With r²SCAN+rVV10, we obtain for a Si atom (bonded to 2 F, and to O of the surface) of intact adsorbed SiF2 on SiO2(101) (α-cristobalite, OSiMe3: 2.4 nm⁻², OH: 2.4 nm⁻²) (adsorbed at a surface density of 0.61 × 10¹⁴ per cm²) (remark: one of several forms of this termination; at best metastable, as a reacted form is lower) a shortest bond length Si-F of 1.62 Å, a longest bond length Si-F of 1.64 Å, a bond length Si-O (to the surface) of 2.10 Å and a height above the adsorbate-free surface's top heavy atom of -1.6 Å.